Computed values

Q: What does PET-OMat-S+D3(BJ) (machine-learned potential) give for HfSnS4 [P-3m1] (+0.5% uniaxial strain along [11-20])?
A: The energy relative to the unstrained cell is 0.238 meV/atom and the uniaxial stress, positive in tension is 0.668 GPa.

Q: What does PBE give for SnSi5 [P3m1] (biaxial ε∥ = -1%, (0001) plane)?
A: The energy relative to the unstrained cell is 2.509 meV/atom and the mean in-plane stress, positive in tension is -1.743 GPa.

Q: What does EAM (force field) give for Fe13Co3 [P4/mmm] (biaxial ε∥ = -1.5%, (001) plane)?
A: The energy relative to the unstrained cell is 2.898 meV/atom and the mean in-plane stress, positive in tension is -2.621 GPa.

Q: What does PET-OMAD-S (machine-learned potential) give for CuIn4GaS8 [F-43m] (-2% biaxial strain in the (111) plane)?
A: The energy relative to the unstrained cell is 7.663 meV/atom and the mean in-plane stress, positive in tension is -3.095 GPa.

Q: What does r2SCAN give for Ba2ZrTiO6 [P4/mmm] ([001] axis strained uniaxially by -1%)?
A: The energy relative to the unstrained cell is 1.290 meV/atom and the uniaxial stress, positive in tension is -2.809 GPa.

Task: estimate the rigid-ion Morse (force field) result for SnGeSi2O8 [Imm2] ([010] axis strained uniaxially by +1.5%).
Answer: energy relative to the unstrained cell 2.472 meV/atom and uniaxial stress, positive in tension 5.456 GPa

Q: What does MACE-MPA-0 (machine-learned potential) give for LaYAl2O6 [R32] (+1.5% biaxial strain in (10-10), no Poisson relaxation) (remark: doubtful: the cells may differ in a second way, such as a distortion that only some of them made, so their differences needn't come from the stated change)?
A: The energy relative to the unstrained cell is 5.346 meV/atom and the mean in-plane stress, positive in tension is 5.789 GPa.

Task: estimate the PET-OMAD-S (machine-learned potential) result for Sn7Si [P3m1] (+1.5% biaxial strain in (10-10), no Poisson relaxation).
Answer: energy relative to the unstrained cell 4.566 meV/atom and mean in-plane stress, positive in tension 1.427 GPa

Task: estimate the MACE-MPA-0+D3(BJ) (machine-learned potential) result for Bi2Sb2S3Te3 [Cm] (+2% biaxial strain in the (010) plane).
Answer: energy relative to the unstrained cell 3.671 meV/atom and mean in-plane stress, positive in tension 0.962 GPa

Q: What does PET-OMat-S (machine-learned potential) give for HfZr3O8 [P-4m2] (biaxial ε∥ = +0.75%, (100) plane)?
A: The energy relative to the unstrained cell is 1.022 meV/atom and the mean in-plane stress, positive in tension is 1.871 GPa.

Task: estimate the MEAM (force field) result for Fe8Co7Ni [P4/mmm] (+2% biaxial strain in (001), no Poisson relaxation).
Answer: energy relative to the unstrained cell 11.99 meV/atom and mean in-plane stress, positive in tension 7.850 GPa

Q: What does EAM (force field) give for NiCu2Al [Cmmm] (biaxial ε∥ = -1.5%, (010) plane) (remark: doubtful: it relaxed to a cell whose proportions differ from the given one's by over 8%)?
A: The energy relative to the unstrained cell is 1.233 meV/atom and the mean in-plane stress, positive in tension is -1.122 GPa.